Calculated properties

At the r2SCAN+rVV10 level, a loss peak (mostly the P-H stretch of PH bonded to Ga, In and P) in the infrared difference spectrum (after less before, reacting groups only, field normal to the surface, 20 cm-1 line width) of the step PH3(g) + H* → PH2* + H2(g) (at a surface P atom; with one H on each dimer) on H-covered In0.5Ga0.5P(001)-2×2 (1.3 nm² cell) (remark: the product may have lower forms) shows a harmonic wavenumber of 2399 cm-1.
At the r2SCAN level, Hf at the Y position adjacent to N at the O position (HfY–NO) in bixbyite yttrium oxide (charge +1, C1 symmetry, local vibrational mode: the only one, mainly a stretch of Hf-N) (remark: its lab check passed, but had no case like this; may lie within the host's longitudinal optical band) shows a harmonic wavenumber of 646 cm-1 and a harmonic wavenumber (¹⁵N in place of ¹⁴N at the defect's N) of 638 cm-1.